We ran r2SCAN+U with independent particles and HSE06's gap on NaTi2O4 in P1 (gap: HSE06, wavelength: 589, thickness: 500) and found that its absorption coefficient at 589 nm is 13.70 per μm, its limiting solar efficiency of a film 500 nm thick is 27.5 % and its electronic permittivity by independent particles is 4.75. We ran r2SCAN with independent particles and G0W0's gap on SrIn2P2 in No. 194 (gap: G0W0, wavelength: 589, thickness: 500) and found that its absorption coefficient at 589 nm is 2.93 per μm and its limiting solar efficiency of a film 500 nm thick is 24.8 %.